Computed values

GaSe in P-6m2, #187, carriers: electrons by PBEsol, with HSE06's band energies → acoustic phonon contribution to electron resistivity (to the nearest 5%) 15 %, electron density-of-states effective mass (HSE06) 0.23 m_e
NaNbSe₂ in P6₃/mmc, #194, carriers: electrons by PBEsol, with HSE06's band energies → acoustic phonon contribution to electron resistivity (to the nearest 5%) 10 %, electron density-of-states effective mass (HSE06) 1.93 m_e
RbAlTe₂ in I4/mcm, #140, carriers: electrons by PBEsol, with HSE06's band energies → acoustic phonon contribution to electron resistivity (to the nearest 5%) 0.0 %, electron density-of-states effective mass (HSE06) 0.36 m_e
ilmenite-type CdGeO₃, carriers: electrons by PBEsol, with HSE06's band energies → acoustic phonon contribution to electron resistivity (to the nearest 5%) 0.0 %, electron density-of-states effective mass (HSE06) 0.24 m_e
ZnO in P42/mnm, carriers: electrons by PBEsol, with HSE06's band energies → acoustic phonon contribution to electron resistivity (to the nearest 5%) 0.0 %, electron density-of-states effective mass (HSE06) 0.26 m_e
RbInTe₂ in I4/mcm, #140, carriers: electrons by PBEsol, with HSE06's band energies → acoustic phonon contribution to electron resistivity (to the nearest 5%) 0.0 %, electron density-of-states effective mass (HSE06) 0.30 m_e